Simulation summary

| Crystal | Symmetry | System | Theory | WF [eV] |
|---|---|---|---|---|
| YTe3 (yttrium tritelluride) | Cmcm, No. 63 | (010)-oriented surface | r2SCAN+D4 | 5.0 |
| (310) Pt4CsSi4 surface | I4/m, No. 87 | - | DFT (r2SCAN) | 3.5 |
| Pt3In3Ge4 | Im-3m | (321) surface | DFT (r2SCAN) | 4.3 |
| (101) AlCuLi surface | Imma, No. 74 | - | DFT (r2SCAN) | 3.8 |
| (100) Al2ZnRu3Ti6 surface | I4/mmm, No. 139 | - | DFT (r2SCAN) | 4.3 |
| (001) Cu8Bi4O4S7 surface | P2/m, No. 10 | - | r2SCAN+rVV10 | 6.1 |
| (112) In2Sr6NF surface | I4/mmm, No. 139 | - | DFT (r2SCAN) | 2.8 |
| Cr2P | P21/m | (011) surface | DFT (r2SCAN) | 4.4 |
| NiIrO4 | Cmmm | (010) surface | DFT (r2SCAN) | 6.8 |
| (01-15) Zr2CaO2 surface | R-3m, No. 166 | - | DFT (r2SCAN) | 2.4 |
| (110) AlVFe2 surface | Fm-3m, No. 225 | no spin | DFT (r2SCAN) | 4.8 |
| (110) Pd6Mg2B surface | Fm-3m, No. 225 | - | DFT (r2SCAN) | 4.2 |